GaMoO<sub>4</sub>F [P4/nmm] / GGA-PBEsol / lowest zone-center optical phonon frequency (negative if imaginary) -73.72 cm^-1
MnFeAl2 [Cmcm] / GGA-PBEsol / lowest zone-center optical phonon frequency (negative if imaginary) 62.61 cm^-1
VRh<sub>2</sub> [Pnma] / GGA-PBEsol / lowest zone-center optical phonon frequency (negative if imaginary) 69.60 cm^-1
Hg<sub>2</sub>ZnSeTe<sub>2</sub> [Cm] / GGA-PBEsol / lowest zone-center optical phonon frequency (negative if imaginary) 23.78 cm^-1
MgSc<sub>2</sub>B<sub>6</sub> [P6/mmm] / PET-OMat-S (machine-learned potential) / lowest zone-center optical phonon frequency (negative if imaginary) 259.3 cm^-1
Hf<sub>3</sub>Au<sub>5</sub> [P4/mmm] / MACE-MPA-0 (machine-learned potential) / lowest zone-center optical phonon frequency (negative if imaginary) 43.20 cm^-1
PdGeBi [C2/m] / MACE-MPA-0 (machine-learned potential) / lowest zone-center optical phonon frequency (negative if imaginary) 49.07 cm^-1
SrNiAl<sub>2</sub> [R-3m] / GGA-PBEsol / lowest zone-center optical phonon frequency (negative if imaginary) 92.99 cm^-1